Computed values

r²SCAN gives hexagonal Laves phase LuOs2 a mean Bader basin volume (Lu) of 13.2 Å³ and a mean Bader basin volume (Os) of 19.3 Å³. r²SCAN gives SrPdIn2 (Cmcm) a mean Bader basin volume (Sr) of 19.9 Å³, a mean Bader basin volume (Pd) of 24.7 Å³ and a mean Bader basin volume (In) of 27.1 Å³. r²SCAN gives CaCo2SiC (Cmcm) a mean Bader basin volume (Ca) of 11.4 Å³, a mean Bader basin volume (Co) of 12.8 Å³, a mean Bader basin volume (Si) of 15.1 Å³ and a mean Bader basin volume (C) of 12.5 Å³. r²SCAN+rVV10 gives Rb2HgZn2Cl6 (P-1) a mean Bader basin volume (Rb) of 28.3 Å³, a mean Bader basin volume (Hg) of 41.5 Å³, a mean Bader basin volume (Zn) of 11.8 Å³ and a mean Bader basin volume (Cl) of 33.1 Å³.